{"formula": "amorphous HfO₂ sandwiched between TiN(001) electrodes with 5.2 additional O atoms/nm²", "case": "Ti atom (bonded to 5 O at 1.86 to 2.17 Å and 1 N at 2.24 Å; 4.7 Å from the defect's centre; 2.2 Å into the amorphous HfO2 from the electrode's outer plane) at F on N's site (in the electrode's outer plane) in a stack", "xc": "LAK ΔSCF on r2SCAN geometries", "remark": "atoms' shifts narrowly missed their lab check; one small model of the interface; the stack has a lower, rebuilt form; includes a wider rearrangement of the stack; atoms move off their sites; a final state screened by an electron from the metal, up to 1 eV under the poorly screened one", "core-level Ti 2p binding-energy shift (relative to the same atom without the defect) [eV]": 0.42}